| Compound | Symmetry | Functional | Shortest distance from S to its first shell of neighbours [Å] | Longest distance from S to its first shell of neighbours [Å] |
|---|---|---|---|---|
| Mg2Ge3ZnS6 | P2/m | DFT-r2SCAN | 2.610 | 2.663 |